Computed values

[r²SCAN+rVV10] cubic ordered Mg0.25Cd0.75Se (P-43m, no. 215): E_f = -0.91 eV per atom
[r²SCAN] tetragonal InTi3 (I4/mmm, no. 139), treated as non-magnetic: E_f = -0.18 eV per atom
[r²SCAN] monoclinic ThK4O4 (C2/m, no. 12): E_f = -2.24 eV per atom
[HSE06] BeAl2SiN4 (Pc): E_f = -1.39 eV per atom
[r²SCAN] trigonal AlMn8NbHf2 (P3m1, no. 156): E_f = -0.14 eV per atom
[HSE06] MgHg2Se3 (Imm2): E_f = -0.68 eV per atom
[HSE06] HgZr2O5 (Cmcm): E_f = -2.67 eV per atom
[r²SCAN] La3YSc4O12 (Pm): E_f = -3.83 eV per atom
[r²SCAN] cubic ordered InSb0.125As0.875 (F-43m, no. 216): E_f = -0.36 eV per atom
[HSEsol] tetragonal silver gallium telluride (I-42d, no. 122): E_f = -0.37 eV per atom [observed: formation enthalpy -119.6 kJ/mol (298 K, EMF)]
[r²SCAN+D4] orthorhombic HfGeTe4 (Cmc21, no. 36): E_f = -0.53 eV per atom
[r²SCAN+U] pseudobrookite ferric titanate: E_f = -2.27 eV per atom [observed: formation enthalpy -1753.5 kJ/mol (pseudobrookite, 298 K)]
[r²SCAN+U+rVV10] monoclinic gadolinium molybdate (C2/c, no. 15): E_f = -2.59 eV per atom
[r²SCAN] monoclinic SnHgCu2Te3Se (Cm, no. 8): E_f = -0.22 eV per atom
[optB86b-vdW] rhombohedral Y4As3 (R-3m, no. 166): E_f = -1.35 eV per atom
[r²SCAN] CuMnGaSe3 (Cc): E_f = -0.68 eV per atom